DFT results

When ReW3S6Se2 [P3m1, no. 156] is calculated with PBE+D3(BJ), the net magnetization is 0.04 μB per atom.
We ran PBE on NaMnFeAs2 [Cmme, no. 67] and found that its net magnetization is 0.65 μB per atom.
We ran r2SCAN on the (11-20) surface plane of TaVN2 [P-6m2, no. 187] (film thickness 7.1 Å) (remark: doubtful) and found that its net magnetization is 0.20 μB per atom.
When IrMn [P4/mmm, no. 123] is calculated with PBE, the net magnetization is 0.52 μB per atom.
When the (100) surface of TiMnSi2 [Pmn21] (7.5 Å film) is calculated with PBEsol, the net magnetization is 0.23 μB per atom.
We ran PBE on Ti2MnB6 [R-3m, no. 166] and found that its net magnetization is 0.27 μB per atom.
When MnNiTi2O6 [R3] is calculated with PBEsol+U (remark: not the ground state), the net magnetization is 0.70 μB per atom.
When TiRuO4 [Cmmm, no. 65] is calculated with LDA, the net magnetization is 0.15 μB per atom.
We ran PBE on a thin film exposing the (311) face of Al (thickness ~11 Å, Ti replacing the outermost Al atoms) and found that its net magnetization is 0.20 μB per atom.
When MnFe3N [R-3m, no. 166] is calculated with rSCAN, the net magnetization is 2.26 μB per atom.
When the (11-20) surface plane of NiFe [P-6m2, no. 187] (film thickness 7.4 Å) is calculated with PBEsol, the net magnetization is 1.66 μB per atom.
We ran HSE06+D3(BJ) on the (11-20) surface plane of GdInN2 [R-3m, no. 166] (film thickness 5.2 Å) and found that its net magnetization is 1.75 μB per atom.